1. zinc-blende aluminium arsenide (space group F-43m), pair made of a Be-on-Al substitution and an As vacancy defect (Be_Al–Vac_As), charge 0, atom: Be with 3 As at 2.21 to 2.22 Å, part of the defect: r2SCAN ΔSCF (remark: such values missed their lab check, which had only other elements; one k-point can split like atoms by about 0.3 eV; functionals differ on Be's initial-state shifts; less sure, as charge may have moved towards the hole) core-hole screening contribution to the Be 1s binding-energy shift with respect to substitutional Be_Al with charge -1 0.20 eV